{"formula": "free-standing pristine hexagonal bilayer SiO2", "case": "in a periodic sheet of 84 atoms", "xc": "HSE06-D3(BJ) on r2SCAN+rVV10 geometries", "calculated gap between the filled and empty levels at Γ [eV]": 7.34}
{"formula": "[Sb(C₂H₄NO₂)(OH)₃]− in water", "case": "seesaw, singlet, ligand bound by 1 amine N; ligand, in any protonation state: glycinate", "xc": "B3LYP-D4/C-PCM with no outer waters", "O-H bond distance (most positive H) [Å]": 0.971, "zero-point energy correction [kJ/mol]": 283.1, "coordination number of antimony": 4}
{"formula": "wurtzite GaN with Dy on 16.7% of the cation sites", "case": "stress-free, one quasi-random Ga40Dy8N48 cell, uniform polarization reversal through the layered hexagonal structure", "xc": "r2SCAN+rVV10", "remark": "this method missed its lab check; real films switch at far lower fields", "intrinsic coercive field from max. dE/dP along the path, forward switching [MV/cm]": 31.2, "theoretical intrinsic coercivity from the steepest slope of the polarization-reversal path, backward [MV/cm]": 31.0}
{"formula": "wurtzite ZnO", "sg": "P63mc", "case": "Al on Zn's site next to Mg on Zn's site, charge +1, atom: Mg with 4 O at 1.95 to 2.01 Å, part of the defect", "xc": "DFT-r2SCAN", "net Bader charge on Mg in the ground state [e]": 1.66}
{"formula": "the gas-phase dissociation PCl2(OSiMe3) → PCl(OSiMe3) + Cl", "xc": "r2SCAN-D4//ωB97X-D3(BJ)", "remark": "not checked against measurements", "BDE(0 K) [eV]": 3.49}
{"formula": "gaseous Ge(NMe2)", "case": "name: (dimethylamido)germanium", "xc": "CCSD(T)//ωB97X-D3(BJ)", "remark": "not checked against measurements", "first vertical ionization energy [eV]": 6.51, "IP_ad [eV]": 6.44, "vertical electron affinity (VEA) [eV]": 0.11}
{"formula": "freestanding (001)-oriented tetragonal Hf₀.₅Zr₀.₅O₂ (P42/nmc) thin film with a thickness of 6 cation layers", "case": "indexed using lattice parameters 3.6, 3.6 and 5.2 Å, alternating planes of hafnium and zirconium, uptake of 4 H₂O per 26 Å² cell on each face", "xc": "PBEsol on r2SCAN+rVV10 geometries", "remark": "the same calculation in r2SCAN+rVV10 missed its lab check; the film left that phase as it relaxed, and what it became depends on the search", "ΔE per adsorbed H₂O with respect to the clean film (negative when adsorption is favored) [eV]": -1.074}
{"formula": "bare W(110)", "case": "reaction HfCp(NMe2)3 → Hf(C5H5)(NMe2)2* + NMe2* (HfCp(NMe2)3 = (cyclopentadienyl)tris(dimethylamido)hafnium) at a full inhibitor layer of acetic acid (bound by AcOH → C2H3O2* + ½ H2; 7.4 per nm²), less one molecule per cell,, 1.48 nm² cell, gas at 10 Pa", "xc": "transition-state theory on rev-vdW-DF2//r2SCAN+rVV10", "remark": "not checked against measurements; from a constrained structure, not a true saddle; the inhibitors move aside, over an unknown barrier; with estimated vibrations", "log10 k_fwd (k_fwd in s⁻¹, adsorbed reactant) at 250 °C": -42.0}
{"formula": "amorphous InGaZnO₄", "case": "O atom (neighbours Ga at 1.89 Å (which has 4 O), Zn at 1.95 Å (4 O), In at 2.30 Å (6 O), In at 2.50 Å (5 O); 3.98 Å from the defect) at an O vacancy (charge +2; the missing O was bonded to 3 In and 1 Zn; nearest metals In at 2.1 Å, Zn at 2.2 Å, In at 2.4 Å, In at 2.9 Å and Ga at 3.0 Å)", "xc": "HSE06 on r2SCAN geometries", "remark": "such values missed their lab check; a learned potential made the glass", "¹⁷O quadrupolar coupling constant C_Q [MHz]": 4.12, "asymmetry parameter η of the electric field gradient tensor": 0.55}
{"formula": "reaction cyclo[C(CH2CH3)(Si)CHCHCHCH]* → (EtCp)* + Si* on Si-terminated IrSi(011) (axes b < a < c)", "xc": "r2SCAN+rVV10//rev-vdW-DF2", "remark": "not checked against measurements", "reaction energy E_rxn, non-interacting separate adsorbates [eV]": -0.22}
{"formula": "β-Si3N4(0001) with 6.0 OH and 6.0 NH per nm²", "case": "reaction OH* + AcOH → OAc* + H2O (AcOH = acetic acid), 1.50 nm² cell, gas at 10 Pa", "xc": "transition-state theory on ωB97M-V//r2SCAN+rVV10", "remark": "r2SCAN+rVV10 missed its lab check on sticking probabilities; the slab has a lower form", "base-10 logarithm of the per-site net rate in s⁻¹ at 150 °C, assuming no competing reactions": -14.3, "base-10 logarithm of the per-site net rate in s⁻¹ at 250 °C, assuming no competing reactions": -11.7, "base-10 logarithm of the per-site net rate in s⁻¹ at 350 °C, assuming no competing reactions": -10.0, "base-10 logarithm of the per-site net rate in s⁻¹ at 450 °C, assuming no competing reactions": -8.7}
{"formula": "free pair of neutral manganese and cadmium atoms", "case": "different orbitals for different spins, lowest state found", "xc": "scalar-relativistic r2SCAN", "⟨S**2⟩ at r = 0.7 Å": 3.75, "⟨S**2⟩ at r = 0.8 Å": 3.76, "⟨S**2⟩ at r = 0.9 Å": 3.76, "⟨S**2⟩ at r = 1 Å": 3.76, "⟨S**2⟩ at r = 1.1 Å": 3.78, "⟨S**2⟩ at r = 1.2 Å": 3.76}
{"formula": "low-k organosilicate glass (SiCOH) with a 2:3 CH3:Si ratio (Si₂₇C₁₈O₄₅H₅₄ supercell)", "case": "one N2 molecule, bottleneck of one cell, d(center–nearest atom) = 2 Å in the unperturbed host, guest–host d_min = 2.61 Å for N···H", "xc": "r2SCAN+rVV10", "remark": "the glass is a bond-switching model; the top is approximate, as no saddle converged", "distance covered in the barrier-crossing hop [Å]": 3.2, "largest net host-atom displacement for the hop across the barrier [Å]": 0.9, "barrier height of that single hop above the higher of its two minima, at coarser numerical settings [eV]": 0.06, "ETS − E(deeper site) for that single hop at coarser settings [eV]": 0.07}
{"formula": "V_O near the SiO₂/Si(001) interface", "case": "0.0 Å into the Si from interface 1, total charge 0, reaction: Si-Si + H2O → Si-OH + H-Si", "xc": "r2SCAN+rVV10", "remark": "one path at one site in one model; may include a change elsewhere in the stack; an end point may not be fully relaxed; not checked against measurements", "relative energy of the initial state (zero: separated neutral site and H₂O gas molecule) [eV]": -0.30, "ETS relative to neutral site + H₂O(g) [eV]": 1.85, "energy of the final state with respect to the neutral site plus free H₂O [eV]": -0.44}
{"formula": "freestanding (110)-oriented tetragonal ZrO₂ (P42/nmc) thin film with a thickness of 6 cation layers", "case": "indices for (a, b, c) = (3.6, 3.6, 5.2) Å, 2 HF(ads) per 26 Å² on each side", "xc": "HSE06 on r2SCAN+rVV10 geometries", "remark": "not checked against measurements", "surface formation energy (mean of both faces, relative to the crystal and free HF at 0 K) [J/m^2]": -0.92, "energy with respect to the bulk monoclinic (P21/c) phase and isolated HF at 0 K [meV per cation]": -158.4, "energy of the parent bulk crystal relative to the bulk monoclinic (P21/c) phase [meV per cation]": 95.3, "ΔE per adsorbed HF with respect to the clean film (negative when adsorption is favored) [eV]": -2.234}
{"formula": "free pair of neutral cobalt and niobium atoms", "case": "head-on approach along the lowest potential curve found, at the stated c.m. energy", "xc": "scalar-relativistic MP2", "remark": "not checked against measurements", "r_min at 100 eV [Å]": 0.991, "r_min at 300 eV [Å]": 0.795, "r_min at 1000 eV [Å]": 0.598, "r_min at 3000 eV [Å]": 0.4173}
{"formula": "an extra Ru atom in amorphous Al2SiO5", "case": "charge +1, mean over cells' lowest sites", "xc": "DFT-r2SCAN", "remark": "a learned potential made the glass", "QTAIM charge of Ru [e]": 0.73, "total spin moment M_tot [Bohr magnetons]": 3}
{"formula": "vacancy-compensated Ca-doped Pca2₁ HfO₂, Ca on 3.12% of cation sites and vacancies on 1.56% of O sites", "case": "one Hf₃₁CaO₆₃ quasi-random supercell as a single-domain (001) film, equibiaxial strain of 0%, Voigt axes set with 1 on the long axis and 3 on the polarization vector counted from the fluorite structure", "xc": "DFT-PBEsol", "remark": "not checked against measurements", "C11 [GPa]": 376, "C22 [GPa]": 382, "C33 [GPa]": 380, "C23 [GPa]": 128, "C13 [GPa]": 118, "C12 [GPa]": 149}
{"formula": "4H-SiC", "sg": "P63mc", "case": "F on C's site next to P on Si's site, 4H polytype, charge +1, spin 1/2, on the hexagonal site of Si and the quasi-cubic site of C, about C1 symmetry, nucleus: F with 2 Si at 1.77 Å, part of the defect, 2.58 Å from the atom with the most spin", "xc": "DFT-HSE06", "remark": "in a test radical the isotropic part was over 25% off the all-electron value", "isotropic ¹⁹F hyperfine coupling constant [MHz]": 436, "¹⁹F dipolar hyperfine coupling T (A∥ = A_iso + 2T) [MHz]": 41.1}
{"formula": "Si0.5Ge0.5(100)-(2×1), with one Cl on each dimer atom", "case": "reaction Si2H6 → SiH2(SiH3)* + H* (opening one of the surface's Si-Ge bonds), 1.22 nm² cell, gas at 10 Pa", "xc": "transition-state theory on ωB97M-V//r2SCAN+rVV10", "remark": "r2SCAN+rVV10 missed its lab check on sticking probabilities; a lower path may exist; a lower, reacted state exists; one random arrangement of the alloy; the product can fall back, so it assumes a further step that takes 1 s; with estimated vibrations", "base-10 logarithm of the per-site net rate in s⁻¹ at 150 °C, assuming no competing reactions": -19.9, "base-10 logarithm of the per-site net rate in s⁻¹ at 250 °C, assuming no competing reactions": -16.0, "base-10 logarithm of the per-site net rate in s⁻¹ at 350 °C, assuming no competing reactions": -13.8, "base-10 logarithm of the per-site net rate in s⁻¹ at 450 °C, assuming no competing reactions": -13.5}
{"formula": "F-Si(100) surface (2×1, 1 F on each dimer atom)", "case": "etch step (*O)(*Si)(*SiF)SiF + HF(g) → (*Si)(*SiF)SiF2···*OH (HF adding across the Si-O back bond; O inserted in one of its back bonds), simulation box with 1.18 nm² in-plane area", "xc": "r2SCAN+rVV10", "zero-point energy correction to the barrier relative to the adsorbed reactant [eV]": -0.06, "ZPE(TS) − ZPE(separated reactants) [eV]": 0.00, "zero-point vibrational energy (ZPVE) correction to the pre-reaction adsorption energy [eV]": 0.06, "ZPE correction to the reaction energy (separated reactants → product) [eV]": 0.10}
{"formula": "amorphous In-Zn oxide (In:Zn = 1:3)", "case": "O atom (neighbours In at 2.04 Å (which has 4 O), Zn at 2.13 Å (5 O), Zn at 2.14 Å (5 O), Zn at 2.15 Å (4 O); 2.78 Å from the defect) at an O vacancy holding one H (charge +1; as H on metal; the missing O was bonded to 1 In and 3 Zn; nearest metals In at 1.9 Å, Zn at 2.0 Å, Zn at 2.0 Å, Zn at 2.3 Å and Zn at 3.4 Å)", "xc": "LAK ΔSCF on r2SCAN geometries", "remark": "not checked against measurements; a learned potential made the glass; includes a lasting rearrangement of the glass; without the cell's charged background, about 0.2 eV higher per unit of positive charge", "XPS chemical shift ΔEb of the O 1s level relative to its mean in the defect-free film [eV]": 0.14}
{"formula": "one Pt atom on free-standing monolayer 1H-MoS2 with two S vacancies, one in each face and as close as they can be", "xc": "rev-vdW-DF2 on r2SCAN+rVV10 geometries", "remark": "not checked against measurements", "permeation barrier across the sheet, referenced to the landing site [eV]": 2.74}
{"formula": "gas-phase dissociative electron attachment e⁻ + VMe → V + CH3⁻", "xc": "r2SCAN-D4//ωB97X-D3(BJ)", "remark": "not checked against measurements; a ground state's spin is unsure", "0 K thermochemical threshold energy [eV]": 2.86}